formula	symmetry	case	functional	remark	minimum optical phonon frequency ω_min at the Γ point (imaginary modes negative) [cm^-1]
LiBa2AgAs2 (lithium barium silver arsenide)	P-6m2, hexagonal	-	DFT (PBEsol)	-	66.33
MnAu4Zn3 intermetallic	I4/mmm, tetragonal	-	MACE-MPA-0 (machine-learned potential)	-	49.29
Ca2PtZn2 intermetallic	Immm, orthorhombic	-	PET-OMat-S (machine-learned potential)	-	55.43
arsenous chloride	R-3, rhombohedral	-	PET-MAD-S 1.6+D3(BJ) (machine-learned potential)	-	32.54
FePtPdNi	I-4m2	-	EAM (force field)	-	111.4
WCo3Al2	P4/mmm	-	EAM (force field)	doubtful: it relaxed to a cell whose proportions differ from the given one's by over 8%	86.29
LaRu2FeO6	R3	-	PET-OMat-S (machine-learned potential)	-	80.17
K2AcBiTe4	P2/m	-	PET-MAD-S 1.6 (machine-learned potential)	-	24.85
ZnGe3C2	P3m1, trigonal	-	PET-MAD-S 1.6 (machine-learned potential)	-	80.20
cadmium metavanadate	P-31m, trigonal	-	CHGNet 0.3.0 (machine-learned potential)	-	-185.8
Pd2PtNi3 intermetallic	R-3m, rhombohedral	-	MACE-MPA-0 (machine-learned potential)	-	75.87
Mg4Mo2N (magnesium molybdenum nitride)	I4/mmm, tetragonal	-	DFT (PBEsol)	-	-141.3
AuBe5-type UNi5	-	-	DFT (PBEsol)	-	90.62
HfZr2Li3 intermetallic	I4/mmm, tetragonal	-	PET-OMAD-S (machine-learned potential)	-	67.44
Ni3Cu6Sn2Bi intermetallic	P3m1, trigonal	-	SevenNet-l3i5 (machine-learned potential)	-	20.96
CH4	I-43m	at 0.5 GPa	r2SCAN+D3(BJ)	doubtful: two programs disagree under rVV10	218.2
CaPdCu intermetallic	Imma, orthorhombic	-	SevenNet-0 (machine-learned potential)	-	80.82
Al6NP4As	P3m1, trigonal	-	SevenNet-l3i5 (machine-learned potential)	-	-98.90
Rb3ReO4 (rubidium rhenium oxide)	Imm2, orthorhombic	-	MACE-MPA-0+D3(BJ) (machine-learned potential)	-	-57.44
C12H14Ru	P212121, orthorhombic	pressure: 3 GPa	rVV10	-	47.48
YMgAl4 intermetallic	F-43m, cubic	-	MACE-MPA-0 (machine-learned potential)	-	138.2
TiMnPdCd intermetallic	Pmmm, orthorhombic	-	PET-OMat-S (machine-learned potential)	doubtful: it relaxed to a cell whose proportions differ from the given one's by over 8%	71.15
LiNbIrTl intermetallic	F-43m, cubic	-	PET-OMAD-S (machine-learned potential)	-	145.8
Cu2NiSn3 intermetallic	Cmmm, orthorhombic	-	HSE06 hybrid DFT	-	55.33
Zr5AlC2 (zirconium aluminum carbide)	P-6m2, hexagonal	-	PET-OMat-S (machine-learned potential)	-	52.16
Ir5NiSi6 (iridium nickel silicide)	C2/m, monoclinic	-	MACE-MPA-0 (machine-learned potential)	-	25.00
carbon dioxide	R-3c, rhombohedral	pressure: 4 GPa	HSE06+D3	-	56.62
Mn2Co4Pd intermetallic	R3m, rhombohedral	-	MACE-MPA-0 (machine-learned potential)	-	53.26
ZnFeCr3AlSe8	R3m, rhombohedral	-	MACE-MPA-0 (machine-learned potential)	not the ground state	79.75
SrAgO2	P4/mmm	-	SevenNet-l3i5 (machine-learned potential)	-	85.65
C6H2Cl2O4	P21/c, monoclinic	-	r2SCAN+D3(BJ)	-	65.42
AlGeTaO6	P42nm, tetragonal	-	SevenNet-0 (machine-learned potential)	-	77.13